| Compound | Space group | System | Method | Remark | Activation energy for vacancy-mediated diffusion at equilibrium, referenced to the most stable site [eV] |
|---|---|---|---|---|---|
| tungsten | Im-3m | Bi in solid solution | RPBE on r²SCAN geometries | the same calculation in r2SCAN missed its lab check on differences between solutes | 4.32 |
| hafnium | P63/mmc | Nb in solid solution | optB86b-vdW on r²SCAN geometries | the same calculation in r2SCAN missed its lab check on differences between solutes | 2.97 |
| Nb | Im-3m | dissolved Ca | DFT-r2SCAN | this method missed its lab check on differences between solutes | 2.72 |
| gold | Fm-3m | Ir in solid solution | RPBE on r²SCAN geometries | the same calculation in r2SCAN missed its lab check on differences between solutes | 1.70 |
| zirconium | P63/mmc | Os in solid solution | PBEsol on r²SCAN geometries | the same calculation in r2SCAN missed its lab check on differences between solutes | 2.99 |